With vdW-DF-cx, we obtain for monoclinic AuBrCl in P2$_{1}$/m a mean atomic volume of 26.5 A^3/atom.